Sb-doped a-Ti₀.₅₀(Si,Ge)0.50/Si₀.₅Ge₀.₅ contact (wide sample 4, dopant on Si site 5 in plane 1, with 4 Ti and 2 Si nearest neighbours) by r2SCAN (our DFT code, on VASP's structure) -> ΔE_seg (bulk reference) -0.701 eV, change in electron Schottky barrier height 0.0023 eV
oxygen on Re(0001) by r2SCAN (our DFT code, four layers) -> adsorption energy ΔE_O at θ = 1/4 ML -3.84 eV, differential O adsorption energy from 1/4 to 1/2 ML -3.72 eV, differential O chemisorption energy (1/2 → 1 ML) -3.30 eV, ΔWF at 1/4 ML coverage 0.10 eV, surface-normal vibrational wavenumber of O at 1/4 ML 540 1/cm
thallium diffusion via the Si¹⁺-O-Si⁴⁺ pathway in Si(110)/SiO₂ interface model A (across path 33, ∠Si-O-Si = 160°) at a strain of -4.5% by PET-MAD (a learned potential) -> defect formation energy E_form, taking the atom in crystalline silicon as the reference 0.997 eV, ΔE of the hop 3.54 eV
Si⁰ → Si³⁺ → O diffusion pathway of Be at the -1.5% strained Si(111)/SiO₂ interface (model E, entry 1, Si–Si = 2.33 Å, Si–O–Si = 114°, charge state +1) by r2SCAN (CP2K, relaxed, mesh: 1, test path: True) -> formation energy E_f with respect to the atom in crystalline silicon and a host of the same charge -0.986 eV, migration energy barrier 0.534 eV
oxygen adsorbed on a single atomic layer of nickel over rhodium on copper (111) subjected to +1.4% strain by PET-MAD (a learned potential) -> adsorption energy ΔE_O at θ = 1/4 ML -4.05 eV, differential O adsorption energy from 1/4 to 1/2 ML -3.16 eV, differential O chemisorption energy (1/2 → 1 ML) -1.55 eV, surface-normal vibrational wavenumber of O at 1/4 ML 492 1/cm
interfacial C in -2.5%-strained Si(110)/SiO₂ (hop path Si⁰→Si³⁺→O, model A, entry #62: r(Si–Si) = 2.34 Å, θ(Si–O–Si) = 150°) by DFT-HSE06 -> ΔE of the hop 3.49 eV, migration energy barrier 3.73 eV
oxygen on Nb(110) at -2% strain by r2SCAN (VASP) -> adsorption energy ΔE_O at θ = 1/4 ML -5.01 eV, differential O adsorption energy from 1/4 to 1/2 ML -4.71 eV, ΔWF at 1/4 ML coverage -0.07 eV, surface-normal vibrational wavenumber of O at 1/4 ML 491 1/cm
P for Si in plane 2 (site 2, with 2 Ti and 3 Si as neighbours) at a contact of amorphous Ti0.50Si0.50 on Si, sample 14 by a tunnelling model on HSE06 + spin-orbit coupling -> log10 of the specific contact resistance in Ω cm² -9.21
O2 on Os(0001) at -3% strain, with oxygen at 1/2 ML by BEEF-vdW (Quantum ESPRESSO) -> barrier to O₂ dissociation 0.21 eV, O₂ dissociative chemisorption energy -2.68 eV
O hopping along Ge(for Si⁴⁺)-CH2(for O)-Si⁴⁺ in amorphous SiO2, model G (across 21: Si-O-Si 130°) by HSE06 (VASP, on relaxed structures) -> ΔE of the hop -0.991 eV, migration energy barrier 2.50 eV
F₃Si–OH + HF by OrbMol (a learned potential, on PBE0 structures) -> activation barrier 0.809 eV, E_rxn -0.296 eV
S for Ge in plane 4 (site 4, with 3 Ge and 1 Si as neighbours) at a contact of amorphous Ti0.50(Si,Ge)0.50 on Si0.5Ge0.5, sample 2 by DFT-r2SCAN -> volume increase due to the dopant 3.17 Å³, energy remaining after the dopant is removed 0.00071 eV, magnitude of the irreversible volume change left after dopant removal 0.24 Å³
Se for Si in plane 2 (site 1, with 4 Si as neighbours) at a contact of amorphous Ti0.50Si0.50 on Si, sample 14 by DFT-r2SCAN -> volume increase due to the dopant -3.22 Å³, energy remaining after the dopant is removed 0.00020 eV, magnitude of the irreversible volume change left after dopant removal 0.12 Å³
the insertion of Si(OH)(SiH3) into H3Si-SiH3 by ωB97M-V (Psi4, def2-TZVPD) -> E(TS) − E(separated reactants) for insertion 18.54 kJ/mol, ΔrE -168.79 kJ/mol, ET − ES of the attacking species 129.77 kJ/mol
In(CH₃) insertion into H₃Si-SiH₃ by CCSD(T) at the basis limit -> E(TS) − E(separated reactants) for insertion 114.71 kJ/mol, ΔrE -41.74 kJ/mol, ET − ES of the attacking species 196.70 kJ/mol
Si hopping along Si²⁺-O-Si⁴⁺ at a Si(110)/SiO2 interface, model A (across 32: Si-O-Si 157°) at -0.1% strain by PET-MAD (a learned potential) -> defect formation energy E_form, taking the atom in crystalline silicon as the reference 4.05 eV, ΔE of the hop 1.03 eV